Compound; Symmetry; Case; Theory; Remark; Result; measured
tetragonal ordered ZnTe0.5Se0.5; P-4m2, no. 115; -; DFT-r2SCAN; -; calculated band gap 1.47 eV; ZnTe0.5Se0.5 (alloy, F-43m): band gap 2.3 eV
orthorhombic SbTe2I; Pmma, no. 51; (001) facet, 17.0 Å thin film; DFT-PBEsol; -; work function 4.98 eV; -
Ga3AlO6; R3; -; DFT-PBEsol; -; "lattice constant a 4.944 Å; lattice constant c 13.34 Å; density 5.862 g/cm³; mean distance to the nearest neighbour 1.907 Å; mean distance from Ga to its 6 nearest neighbours 2.003 Å"; -
HfO2; P42/nmc; (100) surface, 5.4 Å film; DFT-PBE; -; ionization potential 4.72 eV; -
ordered AlSe0.5S0.5; -; freestanding sheet; rSCAN; -; ionization potential 6.38 eV; -
Ge; -; (110) facet, 8.0 Å thick hydrogen-passivated film; DFT-PBEsol; -; ionization potential 4.42 eV; -
rhombohedral intermetallic CoFe; R-3m, no. 166; (10-10) facet, 5.7 Å thin film; DFT-PBEsol; doubtful; "density of states within about 0.2 eV of the Fermi level 1.098 states/eV per atom; spin polarisation near the Fermi level -64.57 %"; -
tetragonal ordered Hf0.5Zr0.5O2; P-4m2, no. 115; neutral V(Hf), supercell of 24 atoms; DFT-PBEsol; -; "mean outward shift of the defect site's first shell of neighbours 0.068 Å; largest shift of a host atom 0.237 Å"; -